Calculated properties

Formula; Space group; Method; Result
KNaAg₂GeS₄; #22; r2SCAN+rVV10; "crystal density 3.83 g cm⁻³; E_compound − E_competing phases 22 meV atom⁻¹; cohesive energy 3.49 eV per atom"
Ba₃Nb₄O₁₂; #229; HSE06; "crystal density 6.18 g cm⁻³; E_compound − E_competing phases 25 meV atom⁻¹"
copper(II) tetracyanoborate (CuB₂C₈N₈); #12; r2SCAN+rVV10; "crystal density 1.74 g cm⁻³; E_compound − E_competing phases 633 meV atom⁻¹; cohesive energy 5.82 eV per atom"
β-lithium orthovanadate; -; r2SCAN; "crystal density 2.68 g cm⁻³; E_compound − E_competing phases -155 meV atom⁻¹; cohesive energy 5.14 eV per atom"